Simulation summary

amorphous Sn61Ga18In12Zn9 oxide | r2SCAN+rVV10 (remark: a learned potential made the glass) | dens.: 6.41 g cm⁻³
melt-quenched amorphous Ge0.93Zn0.07O1.93 | r2SCAN+rVV10 (remark: a learned potential made the glass) | mass density ρ_m: 3.745 g cm⁻³ | Young modulus: 45.388 GPa | mean coordination of the cations: 4.059 | mean bond length ⟨d⟩: 1.771 Å | per-atom formation energy: -1.705 eV per atom
amorphous Si31Se64Te5 | r2SCAN+rVV10 (remark: a learned potential made the glass) | mass density ρ_m: 3.363 g cm⁻³ | Young modulus: 11.924 GPa | ⟨CN⟩: 2.630 | mean bond length ⟨d⟩: 2.312 Å | per-atom formation energy: -0.362 eV per atom
melt-quenched amorphous Ge42Te58 | r2SCAN+rVV10 (remark: a learned potential made the glass) | mass density ρ_m: 5.574 g cm⁻³ | Young modulus: 28.922 GPa | ⟨CN⟩: 2.820 | mean bond length ⟨d⟩: 2.712 Å | per-atom formation energy: 0.054 eV per atom
amorphous Fe73B22C5 | r2SCAN (remark: a learned potential made the glass) | dens.: 7.22 g cm⁻³
melt-quenched amorphous Sb0.5S0.5 | r2SCAN+rVV10 (remark: a learned potential made the glass) | dens.: 4.47 g cm⁻³
melt-quenched amorphous Si0.73Al0.15Sr0.12O1.805 | r2SCAN+rVV10 (remark: a learned potential made the glass) | dens.: 2.71 g cm⁻³
melt-quenched amorphous Ge23Se17Te60 | r2SCAN+rVV10 (remark: a learned potential made the glass) | mass density ρ_m: 5.148 g cm⁻³ | Young modulus: 18.245 GPa | ⟨CN⟩: 2.543 | mean bond length ⟨d⟩: 2.627 Å | per-atom formation energy: 0.010 eV per atom
amorphous Sr40Si38Al22 oxide | a learned potential | ρ_mass: 3.395 g cm⁻³ | number density: 67.451 atoms/nm³ | average cation CN: 5.188
melt-quenched amorphous Ge0.56Ga0.44O1.78 | r2SCAN+rVV10 (remark: a learned potential made the glass) | mass density ρ_m: 4.514 g cm⁻³ | Young modulus: 75.976 GPa | mean coordination of the cations: 4.413 | mean bond length ⟨d⟩: 1.829 Å | per-atom formation energy: -1.806 eV per atom
melt-quenched amorphous P12Te88 | r2SCAN+rVV10 (remark: a learned potential made the glass) | mass density ρ_m: 5.507 g cm⁻³ | Young modulus: 20.605 GPa | ⟨CN⟩: 2.297 | mean bond length ⟨d⟩: 2.745 Å | per-atom formation energy: 0.140 eV per atom
melt-quenched amorphous Zr0.36Hf0.26Nb0.23Y0.15O2.04 | r2SCAN+rVV10 (remark: a learned potential made the glass) | dens.: 6.45 g cm⁻³